Calculated properties

r2SCAN gives a neutral Se-on-S antisite in Cd4Se3S (space group Pm-3m) (32-atom cell, from the pure elements) an energy of formation of 0.03 eV. PBEsol predicts that the α-quartz silicon(IV) oxide (0001) surface (space group P3121) (12.7 Å film) has a surface formation energy of 2.38 J/m². Measurements on SiO2 (quartz, P3121) find a mean surface energy of 0.78 J/m² (powder). PBEsol predicts that a neutral V(Al) center (site 3 of 3) in orthorhombic IrCoCu2Al4 (space group Cmm2) (32-atom cell, from the pure elements) has an energy of formation of 2.93 eV. PBE+D3(BJ) gives a sheet of monoclinic HfSnSe2Te2 (space group Pm) (1 layer) an E_f of -0.52 eV atom⁻¹. PW91 predicts that a neutral V(Al) center in trigonal La3Al2GaO9 (space group P-3m1) (45-atom cell, from the pure elements) (remark: doubtful: it includes the strain energy of another functional's geometry) has an energy of formation of 11.77 eV. r2SCAN gives the trigonal HfMoCN (11-20) surface (space group P3m1) (6.0 Å film) a work function Φ of 4.01 eV. PW91 predicts that the monoclinic ordered Mg0.25Cd0.5Zn0.25Te (010) surface (space group Cm) (9.2 Å film) has a calculated min. direct gap of 1.711 eV. revPBE+D3(BJ) gives a sheet of AlB2N3 an E_vac − E_CBM of 1.51 eV. PET-MAD-S 1.6 (machine-learned potential) predicts that the orthorhombic Ta2VW3 (010) surface (space group Cmmm) (9.0 Å film) has a surface formation energy of 3.04 J/m². PBE predicts that tetragonal ordered Cs0.5K0.5Sn2Cl5 (space group I422) has an E_f of -1.32 eV atom⁻¹. PBEsol gives a sheet of Si2Ge2H an E_vac − E_CBM of 3.95 eV. r2SCAN predicts that the monoclinic SrCa5 (100) surface (space group C2/m) (6.5 Å film) (remark: doubtful) has a D(E) averaged from about 0.2 eV below to about 0.2 eV above E_F of 1.333 states/eV per atom. MACE-MPA-0 (machine-learned potential) gives AlIn3 (space group Pm-3m) an E_f of 0.12 eV atom⁻¹. PBE predicts that Cl substituting for C (next to 3 Hf and 3 Zr) in HfZr4C2N3 (space group Cm) (1 in 6) has a D(E) averaged from about 0.4 eV below to about 0.4 eV above E_F of 0.285 states/eV per atom. PBEsol predicts that rhombohedral ordered In0.5Ga0.5P0.5Sb0.5 (space group R3m) has a D(E) averaged from about 0.2 eV below to about 0.2 eV above E_F of 0.151 states/eV per atom and an avg. Fermi velocity v_F of 3.884 10⁵ m/s. AM05 gives the orthorhombic cesium monosilicide (001) surface (space group Cmcm) (7.8 Å film) a calculated min. direct gap of 0.318 eV.